Calculated properties

[r2SCAN+rVV10] tetragonal Cs2CaYbAs2 [P-4m2]: bandgap calculated with spin–orbit coupling (SOC) = 0.00 eV
[r2SCAN meta-GGA] tetragonal SrPtCuSb2 [P4/nmm]: bandgap calculated with spin–orbit coupling (SOC) = 0.00 eV
[r2SCAN meta-GGA] hexagonal CaPtP [P-6m2]: bandgap calculated with spin–orbit coupling (SOC) = 0.00 eV
[r2SCAN meta-GGA] tetragonal TaGa2 [I41/amd]: bandgap calculated with spin–orbit coupling (SOC) = 0.00 eV
[r2SCAN+rVV10] orthorhombic CsNiUS3 [Cmcm]: bandgap calculated with spin–orbit coupling (SOC) = 0.00 eV
[r2SCAN meta-GGA] hexagonal Zr5Sn3Se [P63/mcm]: bandgap calculated with spin–orbit coupling (SOC) = 0.00 eV
[HSE06 hybrid DFT] CaIr4As12 [Im-3]: bandgap calculated with spin–orbit coupling (SOC) = 0.00 eV
[r2SCAN+rVV10] hexagonal La5Sb3Br [P63/mcm]: bandgap calculated with spin–orbit coupling (SOC) = 0.00 eV